amorphous indium gallium zinc oxide with an atomic ratio of In:Ga:Zn = 2:3:1, O atom (bonded to 2 Ga and 1 Zn; 2.95 Å from the defect) at interstitial H (charge -1; as H on metal; nearest metals Ga at 1.6 Å, Ga at 2.3 Å, Ga at 2.5 Å, Ga at 2.7 Å and Ga at 3.0 Å)
functional: r²SCAN
remark: such values missed their lab check; a learned potential made the glass; usually not the lowest form at this charge
quadrupole coupling C_Q of ¹⁷O: 3.28 MHz
field-gradient asymmetry η: 0.47

amorphous ternary oxide containing indium and gallium in a mole ratio of 1 to 5, O atom (of a hydroxyl; neighbours Ga at 1.98 Å (which has 5 O), In at 2.11 Å (4 O); H at 0.984 Å; 0.98 Å from the defect) at interstitial H (charge -1; as a hydroxyl; nearest metals Ga at 2.4 Å, In at 2.6 Å, Ga at 2.6 Å, Ga at 2.9 Å and In at 3.2 Å)
functional: HSE06 on r²SCAN geometries
remark: such values missed their lab check; a learned potential made the glass; metals trap two of the electrons, and in HSE06 such forms are almost never as stable as charge +1; includes a lasting rearrangement of the glass; the sign means little, as η is near 1
quadrupole coupling C_Q of ¹⁷O: -5.37 MHz
field-gradient asymmetry η: 0.98

amorphous ternary oxide containing indium and gallium in a mole ratio of 1 to 2, O atom (bonded to 3 In; 3.84 Å from the defect) at an O vacancy (charge 0; the missing O was bonded to 2 In and 1 Ga; nearest metals Ga at 1.5 Å, In at 1.8 Å, In at 2.3 Å, Ga at 3.4 Å and Ga at 3.4 Å)
functional: LAK on r²SCAN geometries
remark: such values missed their lab check; a learned potential made the glass
quadrupole coupling C_Q of ¹⁷O: 5.25 MHz